Simulation summary

Q: What does DFT (r2SCAN) give for dilute-limit P incorporation in Hf1 N5 Zr5 (space group C2/m)?
A: The solution energy of P is -0.87 eV, the P solution enthalpy at saturation is 2.52 eV and the volume change per P solute atom is 13.7 Å3.

Q: What does DFT (r2SCAN) give for the (110) face of Cd1 La2 Pd3 (space group Pnma)?
A: The surface energy γ is 1.07 J/m².

Q: What does r2SCANh give for Al7 H48 In1 Li8 Rb16 (space group C2/m)?
A: The total magnetic moment per atom is 0.00 μB/atom.

Q: What does rev-vdW-DF2 give for Bi1 O3 Tl1 (space group Pnma)?
A: The formation energy per atom is -1.00 eV/atom.

Q: What does DFT (r2SCAN) give for Cu2 Ga1 Pt1 (space group P4/mmm)?
A: The current spin polarisation (positive for majority spin) is 0.00 %, the minimum plasma frequency over all directions is 5.78 eV, the largest principal plasma frequency is 7.54 eV, the ρ_0λ is 8.5 10⁻¹⁶ Ω m², the resistivity × electron MFP, best axis is 8.1 10⁻¹⁶ Ω m² and the ρ × λ (worst-case axis) is 9.7 10⁻¹⁶ Ω m².

Q: What does r2SCANh give for Al8 In23 P32 Ti1 (space group P-42m) (remark: the magnetic order is undecided)?
A: The total magnetic moment per atom is 0.02 μB/atom.

Q: What does DFT (r2SCAN) give for the (010) face of Hf2 O1 (space group Pnnm)?
A: The work function Φ is 3.92 eV.

Q: What does DFT (r2SCAN) give for the (12-3) surface of Ti11O18 (space group P1)?
A: The surface energy γ is 1.29 J/m².

Q: What does DFT (r2SCAN) give for the (101) face of Cu1 O4 Ra2 Sc1 (space group P4/mmm)?
A: The surface energy γ is 0.91 J/m².

Task: estimate the DFT (r2SCAN) result for the (301) face of Au5 Pd4 (space group I4/mmm) (slab: large).
Answer: E_ads(H) from r2SCAN -0.49 eV

Task: estimate the DFT (r2SCAN) result for Pt1 Zr1 (space group Cmcm).
Answer: bulk modulus 178 GPa

Task: estimate the DFT (r2SCAN) result for Re1 Rh2 Ti3 (space group P-3m1).
Answer: bulk modulus 215 GPa

Q: What does r2SCAN+rVV10, without spin-orbit coupling, over all directions give for S3 Sr1 Te1 (space group Pna21)?
A: The average electron effective mass is 0.67 m_0.

Task: estimate the G₀W₀@r2SCAN (with r2SCAN's spin-orbit coupling added) result for Ga2 Ge1 Te1 (space group I-42d).
Answer: computed lowest direct G₀W₀ quasiparticle gap including SOC 1.01 eV and computed direct QP gap minus fundamental QP gap (G_0W_0, SOC included) 0.00 eV

Q: What does DFT (r2SCAN) give for the (010) face of orthorhombic CoP (remark: on (010), nearest to P)?
A: The r2SCAN activation energy for NH3 dissociation from the gas phase is 0.13 eV, the DFT-r2SCAN reaction barrier for NH3 dissociation from the adsorbed molecular precursor is 0.92 eV, the NH3 dissociation TS energy (r2SCAN) is 0.13 eV and the E_ads(dissociated NH3, adjacent fragments, r2SCAN) is -0.55 eV.

Q: What does r2SCAN, against HSE06's band edges give for an O_i center in Bi1 O3 Sc1 (space group R3c)?
A: The donor CTL below the CB minimum is 3.39 eV, the acceptor ionization energy is 1.65 eV and the energy separation between the deepest defect level and the nearest band edge is 1.65 eV.

Q: What does r2SCAN+rVV10 give for the (001) face of La4 O1 Zn2 (space group I4/mmm)?
A: The surface energy γ is 0.90 J/m².

Q: What does r2SCAN+rVV10 give for Ba2 H1 Sb1 (space group R-3m)?
A: The computed band gap E_g is 1.54 eV.

Q: What does the study of a defect (r2SCAN, against HSE06's band edges) give for a C_As center in As3 Ga4 P1 (space group P-43m)?
A: The ΔH_f of the defect at E_F = E_VBM + E_g/2 in its most favorable growth limit is 1.30 eV.

Task: estimate the BEEF-vdW, on RPBE's structures result for the (100) surface of Hf5CoSb2 (space group I4/mcm) (slab: large).
Answer: energy of adsorption E_ad of oxygen at the BEEF-vdW level -3.31 eV

Q: What does DFT (r2SCAN) give for Ti4MoCo (space group P3m1) (remark: 34% if the elements aren't told apart)?
A: The proportion of the equilibrium particle surface occupied by the dominant facet type is 19 %.

Q: What does r2SCAN+rVV10 give for the (113) surface of RbCuTe2 (space group P4/nmm)?
A: The surface energy γ is 0.39 J/m².

Q: What does r2SCAN+rVV10 give for O4 Ti1 V2 (space group Cmmm)?
A: The total magnetic moment per atom is 0.00 μB/atom.

Task: estimate the r2SCAN+rVV10 result for the (013) surface of Li8As2Se (space group Immm).
Answer: surface energy γ 0.53 J/m²